Relaxed structures from a DFT study of the aqueous equilibrium [Zr(OH)4(H2O)2] + C6H15NO3 ⇌ [Zr(C6H12NO3)(OH)(H2O)] + 4 H2O; ligand, in any protonation state: triethanolamine

They can include metastable forms and fragments. Learned potentials proposed many of the starting structures.

A dissolved species (6 C, 15 H, 1 N, 5 O and 1 Zr atoms, singlet), relaxed in B3LYP-D4 in a continuum of water:
28
pbc="F F F"
Zr -1.419 -0.091 1.054
N 0.805 0.216 -0.09
C 1.651 -0.808 0.562
C 0.889 -2.133 0.645
O -0.454 -1.879 0.996
C 1.178 1.604 0.273
C -0.04 2.51 0.097
O -1.17 1.887 0.668
C 0.718 0.049 -1.562
C -0.457 -0.814 -1.999
O -1.661 -0.388 -1.333
H 1.86 -0.453 1.582
H 2.616 -0.931 0.036
H 1.377 -2.779 1.398
H 0.935 -2.676 -0.316
H 1.471 1.599 1.333
H 2.04 1.965 -0.318
H 0.161 3.483 0.581
H -0.225 2.716 -0.974
H 1.656 -0.378 -1.957
H 0.596 1.043 -2.013
H -0.326 -1.868 -1.733
H -0.591 -0.746 -3.088
O -3.412 -0.454 0.983
O -1.212 0.169 3.061
H -1.999 0.423 -1.747
H -3.903 -0.698 0.186
H -1.081 -0.57 3.672

A dissolved species (6 C, 15 H, 1 N, 5 O and 1 Zr atoms, singlet), relaxed in B3LYP-D4 in a continuum of water:
28
pbc="F F F"
Zr 1.034 -1.356 -0.294
N -0.484 0.653 0.228
C 0.345 1.59 1.024
C 1.848 1.389 0.777
O 2.156 0.009 0.717
C -1.597 0.076 1.012
C -1.054 -0.99 1.968
O -0.158 -1.841 1.279
C -0.891 1.17 -1.093
C 0.268 1.071 -2.092
O 0.926 -0.174 -1.946
H 0.143 1.395 2.086
H 0.057 2.636 0.819
H 2.16 1.885 -0.159
H 2.407 1.874 1.598
H -2.162 0.849 1.566
H -2.287 -0.402 0.302
H -0.535 -0.514 2.822
H -1.9 -1.566 2.385
H -1.262 2.211 -1.031
H -1.716 0.538 -1.45
H -0.134 1.18 -3.116
H 0.986 1.896 -1.941
O 2.41 -2.797 -0.634
O -0.718 -2.495 -1.444
H -1.553 -2.57 -0.955
H 2.665 -3.568 -0.109
H -0.953 -2.147 -2.32

A dissolved species (6 C, 13 H, 1 N, 4 O and 1 Zr atoms, singlet), relaxed in B3LYP-D4 in a continuum of water:
25
pbc="F F F"
Zr 0.877 0.961 -1.305
N -0.299 -0.328 0.439
C -1.616 0.328 0.598
C -1.457 1.841 0.453
O -0.629 2.125 -0.662
C -0.4 -1.707 -0.086
C -0.649 -1.665 -1.593
O 0.22 -0.718 -2.19
C 0.547 -0.227 1.648
C 2.021 -0.26 1.247
O 2.228 0.594 0.135
H -2.082 0.064 1.565
H -2.274 -0.039 -0.202
H -2.451 2.302 0.321
H -1.013 2.278 1.366
H 0.559 -2.209 0.101
H -1.188 -2.28 0.436
H -1.699 -1.395 -1.81
H -0.476 -2.668 -2.021
H 0.31 -1.027 2.373
H 0.331 0.736 2.13
H 2.639 0.064 2.102
H 2.335 -1.288 0.989
O 1.828 2 -2.705
H 2.34 2.52 -3.331

A dissolved species (6 C, 15 H, 1 N, 5 O and 1 Zr atoms, singlet), relaxed in B3LYP-D4 in a continuum of water:
28
pbc="F F F"
Zr 1.678 -0.143 0.476
N -0.561 0.11 -0.628
C -1.686 -0.225 0.283
C -1.364 -0.011 1.75
O -0.104 -0.661 2.004
C -0.494 -0.846 -1.761
C 0.106 -2.163 -1.268
O 1.232 -1.888 -0.464
C -0.568 1.524 -1.069
C -0.027 2.423 0.046
O 1.08 1.794 0.655
H -2.582 0.36 0.016
H -1.932 -1.285 0.143
H -1.284 1.052 2.017
H -2.15 -0.47 2.368
H 0.173 -0.41 -2.518
H -1.485 -0.999 -2.225
H 0.385 -2.781 -2.142
H -0.638 -2.743 -0.69
H -1.577 1.841 -1.389
H 0.103 1.593 -1.936
H 0.264 3.395 -0.392
H -0.808 2.634 0.798
O 3.193 0.356 -0.79
O 2.778 -0.624 2.107
H 0.128 -0.583 2.943
H 3.677 -0.311 -1.298
H 2.464 -0.939 2.966

A dissolved species with 12 outer waters (6 C, 39 H, 1 N, 17 O and 1 Zr atoms, singlet), relaxed in B3LYP-D4 in a continuum of water:
64
pbc="F F F"
Zr 0.274 0.487 0.821
N 2.484 0.713 -0.321
C 3.256 -0.47 0.132
C 2.376 -1.724 0.126
O 1.079 -1.384 0.573
C 3.02 1.984 0.224
C 1.923 3.05 0.196
O 0.702 2.476 0.623
C 2.326 0.793 -1.794
C 1.148 -0.013 -2.318
O -0.033 0.259 -1.542
H 3.571 -0.267 1.165
H 4.162 -0.616 -0.481
H 2.83 -2.479 0.792
H 2.321 -2.173 -0.88
H 3.311 1.796 1.267
H 3.917 2.32 -0.327
H 2.215 3.883 0.86
H 1.799 3.471 -0.818
H 3.253 0.463 -2.296
H 2.164 1.845 -2.06
H 1.326 -1.093 -2.263
H 0.961 0.245 -3.371
O -1.738 0.407 0.853
O 0.68 0.461 2.807
H -0.562 1.007 -1.951
H -2.374 0.692 0.163
H 0.968 -0.367 3.255
O 0.387 -4.202 2.968
H -0.07 -3.968 2.122
H -0.314 -4.532 3.55
O -3.755 3.224 0.68
H -3.845 2.411 0.133
H -3.621 2.899 1.583
O -3.691 1.1 -1.093
H -3.055 1.368 -1.788
H -3.906 0.149 -1.244
O 1.572 -1.913 3.96
H 1.124 -2.73 3.628
H 1.49 -1.957 4.924
O -1.54 2.177 -2.505
H -1.444 2.921 -1.84
H -1.369 2.555 -3.38
O -0.024 -3.09 -4.054
H -0.527 -2.763 -3.271
H 0.85 -2.684 -3.962
O -1.301 3.914 -0.497
H -2.136 3.73 -0.009
H -0.598 3.407 -0.012
O -0.739 -3.318 0.605
H -0.046 -2.597 0.604
H -1.553 -2.883 0.958
O -3.007 -1.932 1.411
H -2.537 -1.064 1.306
H -3.549 -1.981 0.598
O -4.047 -1.626 -1.257
H -4.679 -2.074 -1.838
H -3.145 -1.88 -1.583
O 1.909 2.613 3.891
H 1.458 1.827 3.481
H 2.02 3.237 3.159
O -1.449 -2.148 -1.869
H -1.192 -2.684 -1.084
H -1.03 -1.273 -1.71

A dissolved species with 12 outer waters (6 C, 39 H, 1 N, 17 O and 1 Zr atoms, singlet), relaxed in B3LYP-D4 in a continuum of water:
64
pbc="F F F"
Zr 0.698 0.316 0.143
N 3.015 0.915 -0.624
C 3.88 -0.055 0.089
C 3.267 -1.456 0.021
O 1.868 -1.357 0.207
C 3.181 2.305 -0.131
C 1.919 3.106 -0.455
O 0.778 2.322 -0.158
C 3.152 0.851 -2.102
C 2.193 -0.135 -2.755
O 0.861 0.049 -2.247
H 3.921 0.262 1.14
H 4.909 -0.049 -0.313
H 3.719 -2.084 0.809
H 3.486 -1.942 -0.945
H 3.304 2.254 0.959
H 4.081 2.785 -0.556
H 1.918 4.036 0.139
H 1.898 3.4 -1.52
H 4.189 0.597 -2.379
H 2.939 1.849 -2.506
H 2.459 -1.178 -2.549
H 2.198 0.012 -3.845
O -1.223 -0.214 -0.234
O 0.525 0.472 2.179
H 0.439 0.876 -2.612
H -1.741 0.081 -1.018
H 0.206 -0.329 2.661
O -1.03 -1.808 -3.283
H -0.3 -1.244 -2.951
H -1.286 -2.337 -2.497
O -3.533 1.53 3.056
H -2.625 1.927 3.102
H -3.805 1.411 3.978
O -0.565 2.279 -2.674
H -0.292 2.479 -1.752
H -1.409 1.786 -2.59
O -2.644 0.391 -2.551
H -2.215 -0.395 -2.957
H -3.547 0.092 -2.28
O -2.847 -0.846 1.837
H -3.164 -0.022 2.278
H -2.261 -0.539 1.096
O -1.627 -2.873 -0.721
H -2.572 -2.963 -0.476
H -1.434 -1.925 -0.503
O 2.642 1.473 3.579
H 1.882 1.088 3.073
H 2.655 0.982 4.413
O -5.079 -0.507 -1.648
H -4.863 -1.233 -1.011
H -5.622 -0.926 -2.333
O -4.284 -2.411 0.177
H -3.88 -1.852 0.893
H -4.933 -2.981 0.615
O 0.401 -3.419 1.18
H -0.354 -3.399 0.552
H 1.004 -2.715 0.828
O -0.999 2.532 2.995
H -0.64 2.818 3.848
H -0.416 1.774 2.708
O -0.642 -1.847 3.234
H -1.489 -1.545 2.83
H -0.268 -2.465 2.561

A dissolved species with 12 outer waters (6 C, 39 H, 1 N, 17 O and 1 Zr atoms, singlet), relaxed in B3LYP-D4 in a continuum of water:
64
pbc="F F F"
Zr -0.212 0.507 -0.197
N -1.565 1.897 1.329
C -0.7 2.264 2.482
C 0.788 2.163 2.134
O 1.024 0.956 1.423
C -2.706 1.038 1.731
C -2.215 -0.385 1.981
O -1.37 -0.789 0.916
C -1.986 3.056 0.509
C -0.823 3.537 -0.358
O -0.141 2.413 -0.883
H -0.91 1.561 3.297
H -0.949 3.276 2.843
H 1.12 3.024 1.532
H 1.372 2.175 3.07
H -3.225 1.438 2.62
H -3.42 1.029 0.896
H -1.66 -0.448 2.933
H -3.085 -1.06 2.061
H -2.377 3.875 1.139
H -2.799 2.711 -0.145
H -1.216 4.167 -1.176
H -0.123 4.16 0.225
O 1.178 -0.633 -1.153
O -1.828 0.207 -1.743
H -2.207 -0.704 -1.715
H 1.737 -1.284 -0.671
H -1.644 0.44 -2.707
O -2.42 -2.412 -1.092
H -1.601 -2.709 -1.55
H -2.091 -1.994 -0.263
O 0.774 2.56 -3.449
H 0.474 2.569 -2.505
H 1.441 1.838 -3.476
O 0.452 -1.3 -4.85
H 1.224 -0.804 -4.497
H 0.243 -1.927 -4.121
O -0.015 -2.74 -2.487
H 0.327 -1.93 -2.035
H 0.69 -3.4 -2.295
O 1.147 -0.892 3.477
H 1.092 -0.243 2.734
H 0.827 -1.721 3.065
O 2.328 0.224 -3.423
H 3.292 0.147 -3.383
H 1.987 -0.104 -2.545
O 2.598 -2.467 0.42
H 1.787 -2.636 0.953
H 3.036 -1.678 0.819
O -1.241 0.827 -4.236
H -0.707 0.051 -4.533
H -0.562 1.523 -4.052
O 0.185 -2.841 1.724
H -0.448 -2.156 1.379
H -0.305 -3.675 1.765
O 3.548 -0.012 1.257
H 2.65 0.409 1.332
H 3.926 0.044 2.147
O 2.268 -4.173 -1.761
H 2.489 -3.593 -0.997
H 2.217 -5.066 -1.389
O -0.461 -0.114 5.553
H -1.294 0.191 5.163
H 0.087 -0.391 4.776

A dissolved species with 12 outer waters (6 C, 39 H, 1 N, 17 O and 1 Zr atoms, singlet), relaxed in B3LYP-D4 in a continuum of water:
64
pbc="F F F"
Zr -0.342 0.402 0.3
N -1.532 2.382 1.419
C -0.591 2.916 2.434
C 0.87 2.629 2.08
O 1.01 1.289 1.616
C -2.741 1.792 2.035
C -2.394 0.444 2.668
O -1.593 -0.317 1.772
C -1.832 3.319 0.315
C -0.692 3.34 -0.709
O -0.222 2.017 -0.928
H -0.814 2.424 3.389
H -0.746 4.001 2.576
H 1.237 3.324 1.308
H 1.49 2.782 2.98
H -3.196 2.466 2.784
H -3.474 1.632 1.233
H -1.843 0.582 3.616
H -3.325 -0.1 2.903
H -2.036 4.339 0.689
H -2.742 2.952 -0.181
H -1.065 3.773 -1.654
H 0.14 3.976 -0.365
O 0.783 -1.192 -0.276
O -2.1 -0.133 -1.041
H -2.515 -0.998 -0.843
H 0.59 -2.082 0.109
H -2.098 0.019 -2.033
O -2.669 -2.43 0.43
H -2.402 -1.721 1.068
H -3.492 -2.807 0.775
O 1.075 -2.422 -2.779
H 0.927 -1.94 -1.931
H 2.056 -2.413 -2.892
O -2.03 0.39 -3.622
H -2.612 -0.159 -4.168
H -1.103 0.181 -3.928
O -0.317 -2.338 3.154
H -0.071 -2.955 2.44
H -0.808 -1.626 2.676
O 0.516 -0.146 -4.313
H 0.69 -1.002 -3.859
H 1.021 0.513 -3.772
O 1.67 -0.422 3.681
H 1.043 -1.168 3.558
H 1.427 0.2 2.955
O 3.211 -0.279 -1.109
H 2.369 -0.685 -0.783
H 3.565 0.185 -0.314
O -0.15 -3.667 0.609
H -1.084 -3.386 0.487
H 0.069 -4.209 -0.186
O 1.845 1.607 -2.664
H 2.405 0.987 -2.142
H 1.099 1.823 -2.048
O 3.832 -2.139 -2.982
H 3.796 -1.468 -2.256
H 4.347 -2.876 -2.621
O 3.69 1.078 1.219
H 4.035 0.53 1.94
H 2.71 1.118 1.377
O 0.563 -4.924 -1.751
H 0.725 -4.068 -2.222
H -0.177 -5.337 -2.221
